DFT results

According to DFT-HSE06, a Lu–Y defect pair (Lu_Hf–Y_Hf) in monoclinic HfO2 (space group P21/c) (charge -1, spin 1/2, about C1 symmetry, nucleus: O with 2 Hf at 1.99 to 2.11 Å and 1 Y at 2.17 Å, 2.92 Å from the atom with the most spin) (remark: this charge is never the stable one) has a principal ¹⁷O hyperfine value (smallest in size) of -0.77 MHz, a principal ¹⁷O hyperfine value (middle in size) of -1.07 MHz, a principal ¹⁷O hyperfine value (largest in size) of -14.6 MHz and a core-polarization part of the isotropic ¹⁷O hyperfine coupling of 3.68 MHz.